| Compound | Case | Method | Ionization potential [eV] |
|---|---|---|---|
| monoclinic MnSb2S4 | (10-2) facet, top layer S, then S, S and Sb, from the bulk band edges | HSE | 5.83 |